formula	symmetry	case	functional	remark	substitution energy E_sub [eV]
AlB2-type MgB2	-	substitutional Y on the Mg site, sublattice concentration 1/8	PET-OMAD-S (machine-learned potential)	-	-1.09
tetragonal HgSe	P42/mnm, tetragonal	substitutional Ga on the Hg site, sublattice concentration 1/16	PET-OMat-S (machine-learned potential)	-	-0.83
rhombohedral IrCa4O6	R-3c, rhombohedral	substitutional S on the O site, sublattice concentration 1/24	PBEsol	-	2.74
tetragonal PaP2	P4/nmm, tetragonal	substitutional Sr on the Pa site, sublattice concentration 1/8	r²SCAN+SOC	doubtful: it includes the strain energy of another functional's geometry	1.16
stannite SnCdCu2Se4	-	substitutional Be on the Cu site, sublattice concentration 1/10	r2SCAN	-	-0.16
rhombohedral Ga7P3As4	R3, rhombohedral	substitutional Bi on the As site (site 2 of 2), sublattice concentration 1/8	PBEsol	-	1.20
orthorhombic Cu2LaSb2Se2O4	Fmmm, orthorhombic	substitutional Cd on the Cu site, sublattice concentration 1/6	r2SCAN	doubtful: it includes the strain energy of another functional's geometry	-0.35
orthorhombic Ga4Zn3PtSr2	C222, orthorhombic	substitutional Al on the Zn site (5-fold site), sublattice concentration 1/9	vdW-DF-cx	doubtful: it includes the strain energy of another functional's geometry	0.10